r2SCAN shifted to the HSE06 gap run on RbAgCrO4 (#159) finished: onset of direct absorption at 1 per μm = 3.58 eV, theoretical onset above band gap = 0.00 eV, onset of direct absorption at 10 per μm = 3.58 eV, direct absorption at 589 nm = 0.00 per μm, efficiency of an ideal solar cell 0.5 μm thick by direct absorption = 1.0 %
r2SCAN+U shifted to the HSE06 gap run on CrTa2O5N (#65) finished: onset of direct absorption at 1 per μm = 3.55 eV, theoretical onset above band gap = 0.66 eV, onset of direct absorption at 10 per μm = 3.81 eV, direct absorption at 589 nm = 0.00 per μm, efficiency of an ideal solar cell 0.5 μm thick by direct absorption = 1.2 %
r2SCAN shifted to the HSE06 gap run on Cs3NaBe2H8 (#164) finished: onset of direct absorption at 1 per μm = 5.44 eV, theoretical onset above band gap = 0.13 eV, onset of direct absorption at 10 per μm = 5.83 eV, direct absorption at 589 nm = 0.00 per μm, efficiency of an ideal solar cell 0.5 μm thick by direct absorption = 0.0 %
r2SCAN shifted to the HSE06 gap run on Sr(N3)Br (#11) finished: onset of direct absorption at 1 per μm = 5.58 eV, theoretical onset above band gap = 0.38 eV, onset of direct absorption at 10 per μm = 5.77 eV, direct absorption at 589 nm = 0.00 per μm, efficiency of an ideal solar cell 0.5 μm thick by direct absorption = 0.0 %